DFT results

According to B3PW91, SrBa4Te5 [R-3m] has a theoretical smallest direct gap of 3.246 eV.
According to HSE06+BSE, GaBaCsCl6 [P312] has a lowest direct exciton binding energy of 1.884 eV, an optical gap (lowest bright exciton) of 3.604 eV and a RI at 589 nm (incl. excitons) of 1.760.
According to DFT-HSE06, Al2Ga3BAs6 [P3m1] (+1.6% isotropic strain within the (0001) plane) has an atomic volume of 21.9 A^3/atom.
According to DFT-HSE06, Ca2MoO5 [C2] (at 9 GPa) has a theoretical smallest direct gap of 4.698 eV.